First-principles data

[r²SCAN] Al₂Fe₃ (space group Fdd2, No. 43): Fe 3d orbital occupancy per atom = 6.8, normalized first moment of the occupied Fe 3d projected density of states about EF = -2.70 eV, Al 3p orbital occupancy per atom = 2.5, normalized first moment of the occupied Al 3p projected density of states about EF = -3.94 eV
[r²SCAN] PbTl₃K₃O₈ (space group R3̄m, No. 166): K 3p orbital occupancy per atom = 5.9, occupied K 3p band centre relative to the VBM = -12.03 eV, Tl 6s orbital occupancy per atom = 0.8, occupied Tl 6s band centre relative to the VBM = -4.73 eV, Tl 6p orbital occupancy per atom = 0.7, occupied Tl 6p band centre relative to the VBM = -2.30 eV
[r²SCAN+rVV10] GaGeTe₃ (space group Cmc2₁, No. 36): Te 5s orbital occupancy per atom = 1.8, normalized first moment of the occupied Te 5s projected density of states about EF = -10.95 eV, Te 5p orbital occupancy per atom = 4.1, normalized first moment of the occupied Te 5p projected density of states about EF = -2.50 eV
[r²SCAN] TiZn₂O₄ (space group Fd3̄m, No. 227): Zn 3d orbital occupancy per atom = 9.9, occupied Zn 3d band centre relative to the VBM = -4.37 eV, Ti 3d orbital occupancy per atom = 2.0, occupied Ti 3d band centre relative to the VBM = -3.01 eV, O 2p orbital occupancy per atom = 5.1, occupied O 2p band centre relative to the VBM = -2.76 eV